DFT results

At the DFT-PBE level, tetragonal Ru7Co [P4/mmm] shows an average DOS within approximately ±0.2 eV of the Fermi level of 1.123 states/eV per atom.
According to MS2, RuCu3 [Pmmm] has an average DOS within approximately ±0.2 eV of the Fermi level of 0.695 states/eV per atom and a ⟨vF⟩ of 4.139 10⁵ m/s.
According to DFT (r2SCAN), CdSnGe2O7 [C2] (-0.8% biaxial strain in the (001) plane) has a hole effective mass mh* harmonically averaged over directions of 2.282 m0, an elastic strain energy of 1.011 meV per atom and an average in-plane stress (σxx + σyy)/2 (tensile > 0) of -1.343 GPa.
According to DFT-PBEsol, Pb2SSe [R-3m] has a lowest optical phonon frequency at Γ (imaginary shown as negative) of 53.71 1/cm.
At the rev-vdW-DF2 level, trigonal PbGe2SnTe5 [P3m1] (ordered P3m1 structure with 10% unlike-atom pairs) shows an enthalpy of formation of -0.15 eV per atom.
At the DFT-PBEsol level, trigonal Ru2Ir5Co5 [P3m1] (-1.5% equibiaxial strain in (0001)) shows an average DOS within approximately ±0.4 eV of the Fermi level of 1.167 states/eV per atom, a spin polarization near EF of -0.15 %, a maximum local spin moment of 1.594 Bohr magnetons, an elastic strain energy of 12.25 meV per atom and an average in-plane stress (σxx + σyy)/2 (tensile > 0) of -10.65 GPa.
According to rSCAN, tetragonal TiTaMo6 [P4/mmm] (external pressure of 3 GPa) has an average DOS within approximately ±0.2 eV of the Fermi level of 0.542 states/eV per atom.
According to DFT-PBE, monoclinic K2Na3Ag3Se4 [Cm] (+2% equibiaxial strain in (001)) has a longest center-to-vertex distance in the Se coordination polyhedron of 2.856 angstrom and an out-of-plane strain normal to (001) of -1.545 %.
At the DFT-PBEsol level, trigonal ordered Sn0.25Ge0.75 [P-3m1] (biaxially strained by +4.5% in the (0001) plane, cell otherwise fixed) shows an elastic strain energy of 42.73 meV per atom and an average in-plane stress (σxx + σyy)/2 (tensile > 0) of 5.316 GPa.
According to DFT (r2SCAN), cubic RbCdBr3 [Pm-3m] has a B0 of 29 GPa.
At the rev-vdW-DF2 level, monoclinic HfPtS4 [P2/m] (biaxially strained by +1.5% in the (100) plane, cell otherwise fixed) (remark: doubtful) shows a hole effective mass mh* harmonically averaged over directions of 0.760 m0.
According to DFT-PBEsol, monoclinic CuAl3 [C2/m] (+2.4% [100] uniaxial strain, lateral dimensions fixed) has an average DOS within approximately ±0.2 eV of the Fermi level of 0.358 states/eV per atom, an elastic strain energy of 3.389 meV per atom and a uniaxial stress (tension positive) of 2.833 GPa.
At the DFT-PBEsol level, cubic TiW [Pm-3m] (+2.4% uniaxial deformation along [111]) (remark: without LO-TO splitting) shows an ω_max(Γ) of 243 1/cm.
At the DFT-PBEsol level, AgGaSn [I4mm] (+1% biaxial strain in the (001) plane) shows an out-of-plane strain normal to (001) of -1.089 %.
According to PET-OMAD-S (machine-learned potential), monoclinic ordered Si0.5Ge0.5 [Cm] has an enthalpy of formation of 0.01 eV per atom.
At the DFT-PBEsol level, α-Si3N4 [P31c] (-0.5% equibiaxial strain in (10-10)) shows a lowest optical phonon frequency at Γ (imaginary shown as negative) of 189.4 1/cm and an average ε∞ of 4.322. In the lab, unstrained Si3N4 (amorphous) shows an electronic permittivity of 4.2.